Computed values

unsupported (001) nanosheet comprising 6 cationic layers of m-HfO2 (P21/c), dopants in the second cation layer: 1 Be for Hf and 1 O vacancy in a bare 2×1 cell of 53 Å²
functional: PBEsol on r2SCAN+rVV10 geometries
remark: the same calculation in r2SCAN+rVV10 missed its lab check; the doped film is only metastable with the dopants in the middle
Be segregation energy from the middle of the slab, negative values favourable: -1.112 eV per Be